At the PBEsol level, Mg₂Cd₂HgS₅ (space group Imm2, no. 44) shows a hole conductivity effective mass (directional harmonic mean) of 0.417 m₀, a Hill-averaged shear modulus GH of 17.26 GPa, a Hill-averaged Young's modulus of 47.20 GPa, a Poisson's ratio νH in the Hill approximation of 0.367 and a longitudinal wave speed cL in a polycrystal of 4.322 km s⁻¹.

At the r²SCAN level, CsBrCl₂ (space group R3̄m, no. 166) shows a hole conductivity effective mass (directional harmonic mean) of 2.274 m₀, a Hill-averaged shear modulus GH of 6.91 GPa, a Hill-averaged Young's modulus of 17.65 GPa, an elastic modulus C11 of 23.80 GPa and an elastic modulus C12 of 9.38 GPa.

At the TASK level, Ga3B4As7 (space group R3m) shows a hole conductivity effective mass (directional harmonic mean) of 0.209 m₀.

According to PBEsol, InAsO₃ (space group R3m, no. 160) has a hole conductivity effective mass (directional harmonic mean) of 2.127 m₀, a Hill-averaged shear modulus GH of 22.90 GPa, a Hill-averaged Young's modulus of 62.90 GPa, an elastic modulus C11 of 156.6 GPa and an elastic modulus C12 of 104.7 GPa.

According to r²SCAN, AgCuIn₂Te₄ (space group I4̄2m, no. 121) (remark: doubtful: the gap is so narrow that the bands may be inverted) has a hole conductivity effective mass (directional harmonic mean) of 0.093 m₀.

At the PBEsol level, Cd₃Zn₃S₅Se (space group P3m1, no. 156) shows a hole conductivity effective mass (directional harmonic mean) of 0.338 m₀, a Hill-averaged shear modulus GH of 22.69 GPa, a Hill-averaged Young's modulus of 61.06 GPa, an elastic modulus C11 of 95.12 GPa and an elastic modulus C12 of 51.25 GPa.

At the r²SCAN level, K₂LiScI₂Br₄ (space group I4/m, no. 87) shows a hole conductivity effective mass (directional harmonic mean) of 1.862 m₀, a maximum zone-centre vibrational frequency of the computational cell of 255.4 cm^-1 and a ΔH_mix relative to K₂LiScBr₆ (I4/m) and K₂LiScI₆ (I4/m) of -2.086 meV per atom.

According to r²SCAN, Mg₂AgAlS₄ (space group I4̄2m, no. 121) has a hole conductivity effective mass (directional harmonic mean) of 1.763 m₀.

According to r²SCAN, K₂ZnSiTe₄ (space group I4̄2m, no. 121) has a hole conductivity effective mass (directional harmonic mean) of 0.630 m₀ and a maximum zone-centre vibrational frequency of the computational cell of 352.6 cm^-1.

According to PBEsol, AgZrPO₅ (space group C2/c, no. 15) (remark: doubtful) has a hole conductivity effective mass (directional harmonic mean) of 3.599 m₀.

At the r2SCAN+D3(BJ)-ATM level, LaAlGa2O6 (space group R-3) shows a hole conductivity effective mass (directional harmonic mean) of 1.634 m₀.

At the r2SCAN-L level, BaCaAg₂P₂ (space group P3̄m1, no. 164) shows a hole conductivity effective mass (directional harmonic mean) of 0.122 m₀.

According to r²SCAN, Mg₅ZnTe₂SSe₃ (space group P1, no. 1) has a hole conductivity effective mass (directional harmonic mean) of 0.909 m₀, a maximum zone-centre vibrational frequency of the computational cell of 327.8 cm^-1 and a ΔH_mix relative to Mg₅ZnS₃Se₃ (R3) and Mg₅ZnTe₃Se₃ (R3) of 0.687 meV per atom.

At the AM05+U level, SrZnTeO₅ (space group C2/c, no. 15) (remark: doubtful) shows a hole conductivity effective mass (directional harmonic mean) of 2.311 m₀.

According to v2-sregTM, RbKAgTiOF₅ (space group Imm2, no. 44) (remark: doubtful) has a hole conductivity effective mass (directional harmonic mean) of 1.687 m₀.

At the rev-vdW-DF2 level, HfZrTiS6 (space group Cm) shows a hole conductivity effective mass (directional harmonic mean) of 0.694 m₀.

At the r²SCAN level, Pb₃ZnSe₃Te (space group R3m, no. 160) shows a hole conductivity effective mass (directional harmonic mean) of 0.653 m₀.

According to LDA, NaLi7O4 (space group Imm2) has a hole conductivity effective mass (directional harmonic mean) of 1.688 m₀.

According to LDA, Rb₃KS₂ (space group P4̄m2, no. 115) has a hole conductivity effective mass (directional harmonic mean) of 2.509 m₀.

At the TASK level, Sc2Ga3N5 (space group Imm2) shows a hole conductivity effective mass (directional harmonic mean) of 0.996 m₀.

According to r2SCAN+rVV10, BaCa₂I₆ (space group R3̄m, no. 166) has a hole conductivity effective mass (directional harmonic mean) of 0.874 m₀.

According to r2SCAN+D3(BJ), CsTiO6Cl (space group P312) (remark: doubtful) has a hole conductivity effective mass (directional harmonic mean) of 3.072 m₀.

At the PBEsol level, Ta3NbN4O4 (space group Cm) (remark: doubtful) shows a hole conductivity effective mass (directional harmonic mean) of 1.091 m₀.

At the PBEsol level, CsTl₂InBr₄ (space group P2/m, no. 10) (remark: doubtful) shows a hole conductivity effective mass (directional harmonic mean) of 0.373 m₀.

At the r2SCAN+SOC level, RbAgNa2SeS (space group Imm2) shows a hole conductivity effective mass (directional harmonic mean) of 0.611 m₀.

According to r2SCAN+D3(BJ)-ATM, Mg₂ZrO₄ (space group Imma, no. 74) (remark: doubtful) has a hole conductivity effective mass (directional harmonic mean) of 1.772 m₀.

At the PBEsol+D3 level, AgAuInAlS₂Se₂ (space group C2, no. 5) (remark: doubtful) shows a hole conductivity effective mass (directional harmonic mean) of 1.058 m₀.

According to PBEsol, AgAl₃Sb₂Te₂ (space group P4̄m2, no. 115) has a hole conductivity effective mass (directional harmonic mean) of 0.205 m₀, a Hill-averaged shear modulus GH of 21.49 GPa, a Hill-averaged Young's modulus of 56.61 GPa, an elastic modulus C11 of 86.46 GPa and an elastic modulus C12 of 26.50 GPa.

At the EV93 level, Na₂LiTaS₄ (space group P4̄2m, no. 111) (remark: doubtful) shows a hole conductivity effective mass (directional harmonic mean) of 4.021 m₀.

At the PBEsol level, Cs2MgI2Cl2 (space group I4/mmm) (remark: doubtful) shows a hole conductivity effective mass (directional harmonic mean) of 0.957 m₀.

According to MS-PBEl, Ag₂In₂SeSTe₂ (space group C2, no. 5) has a hole conductivity effective mass (directional harmonic mean) of 0.132 m₀.

At the MS1 level, Sn2Ge2SSe3 (space group Pm) shows a hole conductivity effective mass (directional harmonic mean) of 0.434 m₀.